{"compound": "NaCaLaCl6", "space_group": "P312", "method": "HSE06@PBE", "remark": "doubtful", "calculated energy gap [eV]": 8.11}
{"compound": "ordered TiGaSn0.5Ge0.5", "space_group": "P4mm", "system": "uniaxial strain ε = -0.5% along [110]", "method": "PBEsol", "calculated energy gap [eV]": 0.00}
{"compound": "Li3FeN2 (lithium iron nitride)", "space_group": "Ibam", "system": "uniaxial strain ∥ [010]: +1%, transverse dimensions constant", "method": "PBEsol", "calculated energy gap [eV]": 0.00}
{"compound": "ordered GeAs0.5P0.5", "system": "isolated sheet, under an in-plane biaxial strain of +1.5%", "method": "PBE", "calculated energy gap [eV]": 1.41}
{"compound": "O6 Pb3 Te1", "space_group": "Cmcm", "method": "rev-vdW-DF2", "calculated energy gap [eV]": 0.92}
{"compound": "alpha-SnO", "space_group": "P4/nmm", "system": "+1.5% biaxial strain in the (001) plane", "method": "r2SCAN+D3(BJ)-ATM", "calculated energy gap [eV]": 0.39, "observed": "unstrained SnO (P4/nmm): band gap = 0.7 eV (indirect, approximate)"}
{"compound": "Bi1 In1 O2", "space_group": "P6_3/mmc", "method": "r2SCAN", "calculated energy gap [eV]": 0.00}
{"compound": "C3 Pb1 Sn2", "space_group": "P3m1", "system": "uniaxial strain ε = -2% along [0001]", "method": "GW (G₀W₀@PBE)", "calculated energy gap [eV]": 0.35}
{"compound": "Zn4S3Se", "space_group": "P3m1", "method": "PBEsol", "calculated energy gap [eV]": 1.36}
{"compound": "PbPS3", "system": "sheet", "method": "PBEsol", "calculated energy gap [eV]": 1.89}
{"compound": "Al2 Ca1 O6 Zr1", "space_group": "R32", "method": "PBEsol", "calculated energy gap [eV]": 3.72}
{"compound": "C2 Hf1 Mo1 O8", "space_group": "I-4m2", "system": "P = 1.5 GPa", "method": "PBEsol", "calculated energy gap [eV]": 0.00}
{"compound": "Nb2CGe", "space_group": "P63/mmc", "system": "on the lattice of Nb2CIn", "method": "PBEsol", "calculated energy gap [eV]": 0.00, "observed": "unstrained Nb2CGe (P63/mmc): band gap = 0 eV (a metal, no gap)"}
{"compound": "AsSbSe2Te", "space_group": "R3m", "method": "HSE06@PBE", "remark": "doubtful: the k-points may have missed a band edge, or a crossing of bands", "calculated energy gap [eV]": 0.54}
{"compound": "Hf1 Nb3 O8", "space_group": "Pmmm", "system": "(001)-plane biaxial strain: -0.8%", "method": "r2SCAN", "calculated energy gap [eV]": 0.00}
{"compound": "gray selenium (Se)", "system": "(0001)-plane biaxial strain: +1.6%", "method": "PBE+D3(BJ)", "calculated energy gap [eV]": 0.58, "observed": "unstrained Se (grey (trigonal), P3121): band gap = 1.8 eV"}